Simulation summary

r2SCAN+rVV10 with HSE06 band edges predicts that an interstitial chromium atom in rhombohedral bismuth(III) telluride (space group No. 166) (using elemental reference phases for the atomic chemical potentials) (remark: a lower state may be missing; not checked against measurements) has a ΔHf (EF = E_VBM + Eg/2) of 0.33 eV and a preferred defect charge q with the electron chemical potential at mid-gap of 2 e.
r2SCAN with HSE06 band edges predicts that a titanium atom occupying a hafnium lattice site in ferroelectric orthorhombic hafnia (using elemental reference phases for the atomic chemical potentials) (remark: not checked against measurements) has a ΔHf (EF = E_VBM + Eg/2) of 1.90 eV and a preferred defect charge q with the electron chemical potential at mid-gap of 0.00 e.
HSE gives a selenium atom occupying a nitrogen lattice site in sinoite (disilicon dinitride oxide) (using elemental reference phases for the atomic chemical potentials) (remark: not checked against measurements) a ΔHf (EF = E_VBM + Eg/2) of 4.91 eV, a preferred defect charge q with the electron chemical potential at mid-gap of 1 e, a ΔEf(q = +1) with the Fermi energy at the VBM of 1.62 eV, a ΔEf(q = -1) with the Fermi energy at the VBM of 10.09 eV and a ΔEf(q = -3) with the Fermi energy at the VBM of 21.61 eV.
r2SCAN with HSE06 band edges gives a silicon atom occupying an oxygen lattice site in rhombohedral yttrium oxyfluoride (space group No. 166) (using elemental reference phases for the atomic chemical potentials) (remark: an unsure finite-size correction; not checked against measurements) a ΔHf (EF = E_VBM + Eg/2) of 8.01 eV and a preferred defect charge q with the electron chemical potential at mid-gap of 6 e.
HSE gives a hydrogen atom occupying a carbon lattice site in monoclinic boron carbide (space group No. 8) (Wyckoff 2a site with 4 B neighbours, mean distance 1.56 Å, chemical potentials set to the elemental phases) (remark: not checked against measurements) a ΔHf (EF = E_VBM + Eg/2) of 1.84 eV, a preferred defect charge q with the electron chemical potential at mid-gap of -1 e, a ΔEf(q = +1) with the Fermi energy at the VBM of 2.45 eV, a ΔEf(q = 0) with the Fermi energy at the VBM of 2.81 eV and a ΔEf(q = -1) with the Fermi energy at the VBM of 3.73 eV.
r2SCAN+rVV10 with HSE06 band edges predicts that an oxygen atom occupying a tellurium lattice site in rhombohedral antimony(III) telluride (space group No. 166) (6c Wyckoff site, 3 Sb neighbors at an average of 3.00 Å, chemical potentials referenced to the elemental phases (Δμi = 0)) (remark: an unsure finite-size correction; a lower state may be missing; not checked against measurements) has a ΔHf (EF = E_VBM + Eg/2) of -0.80 eV and a preferred defect charge q with the electron chemical potential at mid-gap of 0.00 e.
rev-vdW-DF2 with HSE06 band edges predicts that a gallium atom occupying a beryllium lattice site in bromellite (beryllia) (using elemental reference phases for the atomic chemical potentials) (remark: not checked against measurements) has a ΔHf (EF = E_VBM + Eg/2) of 4.66 eV and a preferred defect charge q with the electron chemical potential at mid-gap of 1 e.
r2SCAN+rVV10 with HSE06 band edges gives interstitial Cr in zinc-blende InSb (space group F-43m) (with the pure elements as reservoirs) (remark: an unsure finite-size correction; a lower state may be missing; not checked against measurements) a ΔHf (EF = E_VBM + Eg/2) of 1.11 eV and a preferred defect charge q with the electron chemical potential at mid-gap of 1 e.
rev-vdW-DF2 with HSE06 band edges predicts that a substitutional erbium impurity in diamond cubic silicon (space group No. 227) (using elemental reference phases for the atomic chemical potentials) (remark: not converged with the cell's size; the guest's 4f shell is frozen; not checked against measurements) has a ΔHf (EF = E_VBM + Eg/2) of 2.33 eV and a preferred defect charge q with the electron chemical potential at mid-gap of -1 e.
r2SCAN with HSE06 band edges predicts that Pd on Y's site in cubic Y2O3 (space group Ia-3) (on the 8a site with 6 O neighbours at a mean 2.28 Å, in the growth that favours it most, with chemical potentials relative to the elements of -0.11 eV for Pd and -8.04 eV for Y) (remark: not checked against measurements) has a ΔHf (EF = E_VBM + Eg/2) of 1.43 eV.
HSE predicts that a scandium atom occupying a tungsten lattice site in tungstenite (tungsten disulphide) (space group No. 194) (using elemental reference phases for the atomic chemical potentials) (remark: a hybrid suits this metal reservoir poorly; not checked against measurements) has a ΔHf (EF = E_VBM + Eg/2) of -0.57 eV, a preferred defect charge q with the electron chemical potential at mid-gap of -1 e, a ΔEf(q = -1) with the Fermi energy at the VBM of 0.22 eV and a ΔEf(q = -2) with the Fermi energy at the VBM of 1.19 eV.
r2SCAN+rVV10 with HSE06 band edges gives an antimony atom occupying a phosphorus lattice site in zinc-blende indium(III) phosphide (space group No. 216) (using elemental reference phases for the atomic chemical potentials) (remark: not checked against measurements) a ΔHf (EF = E_VBM + Eg/2) of 0.67 eV and a preferred defect charge q with the electron chemical potential at mid-gap of 0.00 e.
HSE predicts that a carbon atom occupying a boron lattice site in cubic boron nitride (space group No. 216) (using elemental reference phases for the atomic chemical potentials) (remark: not checked against measurements) has a ΔHf (EF = E_VBM + Eg/2) of 4.54 eV, a preferred defect charge q with the electron chemical potential at mid-gap of 1 e, a ΔEf(q = +1) with the Fermi energy at the VBM of 1.64 eV and a ΔEf(q = -1) with the Fermi energy at the VBM of 11.94 eV.
HSE predicts that a bromine atom occupying a selenium lattice site in gamma-indium monoselenide (space group No. 160) (Wyckoff 3a site with 3 In neighbours, mean distance 2.65 Å, chemical potentials set to the elemental phases) (remark: not checked against measurements) has a ΔHf (EF = E_VBM + Eg/2) of 0.41 eV, a preferred defect charge q with the electron chemical potential at mid-gap of 1 e and a ΔEf(q = +1) with the Fermi energy at the VBM of -0.17 eV.
HSE predicts that interstitial Ar in 2H-MoS2 (space group P63/mmc) (with the pure elements as reservoirs) (remark: a lower state may be missing; not checked against measurements) has a ΔHf (EF = E_VBM + Eg/2) of 4.03 eV, a preferred defect charge q with the electron chemical potential at mid-gap of 0.00 e and a ΔEf(q = 0) with the Fermi energy at the VBM of 4.03 eV.
HSE gives a tungsten atom occupying a tin lattice site in cassiterite (stannic oxide) (using elemental reference phases for the atomic chemical potentials) (remark: a hybrid suits this metal reservoir poorly; not checked against measurements) a ΔHf (EF = E_VBM + Eg/2) of -2.61 eV, a preferred defect charge q with the electron chemical potential at mid-gap of 2 e, a ΔEf(q = +2) with the Fermi energy at the VBM of -5.47 eV and a ΔEf(q = +1) with the Fermi energy at the VBM of -3.51 eV.
HSE predicts that a scandium atom occupying a zinc lattice site in rhombohedral indium gallium zinc oxide (space group No. 160) (using elemental reference phases for the atomic chemical potentials) (remark: a hybrid suits this metal reservoir poorly; not checked against measurements) has a ΔHf (EF = E_VBM + Eg/2) of -6.00 eV, a preferred defect charge q with the electron chemical potential at mid-gap of 1 e and a ΔEf(q = +1) with the Fermi energy at the VBM of -7.52 eV.
rev-vdW-DF2 with HSE06 band edges predicts that a bromine atom occupying a germanium lattice site in zinc-blende Ge0.5Si0.5 (using elemental reference phases for the atomic chemical potentials) (remark: a lower state may be missing; not checked against measurements) has a ΔHf (EF = E_VBM + Eg/2) of 3.01 eV and a preferred defect charge q with the electron chemical potential at mid-gap of 1 e.
r2SCAN+rVV10 with HSE06 band edges gives Cu on Zn's site in ZnTe (space group F-43m) (with the pure elements as reservoirs) (remark: not checked against measurements) a ΔHf (EF = E_VBM + Eg/2) of 0.73 eV and a preferred defect charge q with the electron chemical potential at mid-gap of -1 e.
HSE predicts that an interstitial arsenic atom in triclinic ordered Hf0.5Zr0.5O2 (space group No. 2) (atomically ordered alloy, each species in equilibrium with its pure elemental phase) (remark: a lower state may be missing; not checked against measurements) has a ΔHf (EF = E_VBM + Eg/2) of 4.04 eV, a preferred defect charge q with the electron chemical potential at mid-gap of 3 e, a ΔEf(q = +3) with the Fermi energy at the VBM of -4.14 eV, a ΔEf(q = +1) with the Fermi energy at the VBM of 1.91 eV, a ΔEf(q = -1) with the Fermi energy at the VBM of 10.23 eV and a ΔEf(q = -3) with the Fermi energy at the VBM of 19.08 eV.
r2SCAN+rVV10 with HSE06 band edges predicts that a tantalum atom occupying an indium lattice site in cubic ordered In0.75Al0.25As (space group No. 215) (atomically ordered alloy, each species in equilibrium with its pure elemental phase) (remark: not checked against measurements) has a ΔHf (EF = E_VBM + Eg/2) of 1.72 eV and a preferred defect charge q with the electron chemical potential at mid-gap of 1 e.
rev-vdW-DF2 with HSE06 band edges gives a sodium atom occupying a gallium lattice site in corundum-type gallium(III) oxide (using elemental reference phases for the atomic chemical potentials) (remark: not checked against measurements) a ΔHf (EF = E_VBM + Eg/2) of 3.66 eV and a preferred defect charge q with the electron chemical potential at mid-gap of -2 e.
rev-vdW-DF2 with HSE06 band edges gives an interstitial nitrogen atom in monoclinic arsenic selenide (space group No. 12) (using elemental reference phases for the atomic chemical potentials) (remark: a lower state may be missing; not checked against measurements) a ΔHf (EF = E_VBM + Eg/2) of 2.10 eV and a preferred defect charge q with the electron chemical potential at mid-gap of -1 e.
HSE gives an iron atom occupying an indium lattice site in monoclinic ordered In0.125Al0.875N (space group No. 8) (atomically ordered alloy, each species in equilibrium with its pure elemental phase) (remark: a hybrid suits this metal reservoir poorly; not checked against measurements) a ΔHf (EF = E_VBM + Eg/2) of -0.80 eV, a preferred defect charge q with the electron chemical potential at mid-gap of 0.00 e, a ΔEf(q = +1) with the Fermi energy at the VBM of -1.13 eV, a ΔEf(q = 0) with the Fermi energy at the VBM of -0.80 eV and a ΔEf(q = -1) with the Fermi energy at the VBM of 2.51 eV.
HSE gives a carbon atom occupying a titanium lattice site in tetragonal perovskite PTO (using elemental reference phases for the atomic chemical potentials) (remark: a hybrid suits this metal reservoir poorly; not checked against measurements) a ΔHf (EF = E_VBM + Eg/2) of 6.62 eV, a preferred defect charge q with the electron chemical potential at mid-gap of 0.00 e, a ΔEf(q = +2) with the Fermi energy at the VBM of 6.42 eV and a ΔEf(q = 0) with the Fermi energy at the VBM of 6.62 eV.
rev-vdW-DF2 with HSE06 band edges gives a rhenium atom occupying a zinc lattice site in zincite (zinc(II) oxide) (using elemental reference phases for the atomic chemical potentials) (remark: an unsure finite-size correction; not checked against measurements) a ΔHf (EF = E_VBM + Eg/2) of 1.64 eV and a preferred defect charge q with the electron chemical potential at mid-gap of 3 e.
r2SCAN with HSE06 band edges predicts that Li on C's site in C (space group Fd-3m) (with the pure elements as reservoirs) (remark: not checked against measurements) has a ΔHf (EF = E_VBM + Eg/2) of 7.95 eV and a preferred defect charge q with the electron chemical potential at mid-gap of -1 e.
rev-vdW-DF2 with HSE06 band edges predicts that a substitutional chromium impurity in diamond-cubic germanium (space group No. 227) (using elemental reference phases for the atomic chemical potentials) (remark: an unsure finite-size correction; not checked against measurements) has a ΔHf (EF = E_VBM + Eg/2) of 1.98 eV and a preferred defect charge q with the electron chemical potential at mid-gap of 0.00 e.
r2SCAN+rVV10 with HSE06 band edges gives an interstitial oxygen atom in zinc-blende indium(III) arsenide (using elemental reference phases for the atomic chemical potentials) (remark: a lower state may be missing; not checked against measurements) a ΔHf (EF = E_VBM + Eg/2) of -0.79 eV and a preferred defect charge q with the electron chemical potential at mid-gap of 0.00 e.
r2SCAN with HSE06 band edges predicts that a palladium atom occupying a silicon lattice site in 4H-silicon carbide (space group No. 186) (2b site, 4 C neighbours, mean distance 1.89 Å, μi = μi(elemental phase)) (remark: not checked against measurements) has a ΔHf (EF = E_VBM + Eg/2) of 5.58 eV and a preferred defect charge q with the electron chemical potential at mid-gap of 0.00 e.
r2SCAN with HSE06 band edges predicts that a titanium atom occupying a silicon lattice site in tetragonal ordered Ge0.25Si0.75 (space group No. 115) (ordered alloy, Wyckoff position 2g with 2 Si and 2 Ge neighbors at an average distance of 2.38 Å, chemical potentials of the pure elements) (remark: not checked against measurements) has a ΔHf (EF = E_VBM + Eg/2) of 1.78 eV and a preferred defect charge q with the electron chemical potential at mid-gap of 0.00 e.
rev-vdW-DF2 with HSE06 band edges predicts that an interstitial nickel atom in 2H-molybdenum diselenide (using elemental reference phases for the atomic chemical potentials) (remark: a lower state may be missing; not checked against measurements) has a ΔHf (EF = E_VBM + Eg/2) of 0.88 eV and a preferred defect charge q with the electron chemical potential at mid-gap of 0.00 e.